Calculated properties

When a defect pair of Mn incorporated on the Ga sublattice and the Be interstitial in GaN (charge +2, Cs symmetry, local vibrational mode: the 6th highest of 7, in a phonon gap) is calculated with r2SCAN meta-GGA, the fraction of the mode's kinetic energy on an N atom 1.68 Å from the defect's Be (larger fraction of 2 such atoms) is 0.30, the fraction of the mode's kinetic energy on an N atom 1.68 Å from the defect's Be (smaller fraction of 2 such atoms) is 0.26, the fraction of the mode's kinetic energy localized on the defect's Be atom is 0.15, the greater of the fractional contributions to the mode kinetic energy from the 2 Ga neighbours 2.27 Å away from the Be of the defect is 0.05, the mode KE fraction on one Ga at 2.27 Å from defect Be (lower of 2 values) is 0.04 and the mode kinetic energy fraction on N at 1.64 Å from the defect's Be is 0.02.